First-principles data

the reaction HCHO* → CH2* + O* on Ru(0001) precovered with 5.9 C2H5 per nm², 1.02 nm² cell by harmonic transition-state theory on optB88-vdW//rev-vdW-DF2 (remark: the same calculation in rev-vdW-DF2 missed its lab check on clean surfaces' barriers) -> log10 of the forward rate constant in s⁻¹ (200 °C) 4.4, log10 of the forward rate constant in s⁻¹ (300 °C) 6.0, log10 of the forward rate constant in s⁻¹ (400 °C) 7.1